Simulation summary

We ran HSEsol on a (001)-oriented surface of GaMoO₄F (P4/nmm, No. 129) (8.0 Å thick) and found that its theoretical Eg^dir is 4.515 eV.
When a Cu atom occupying a Fe lattice site (CuFe) in Heusler FeCo₂Ge (1 of 8 replaced) is calculated with r²SCAN, the ΔE_sub is 0.90 eV.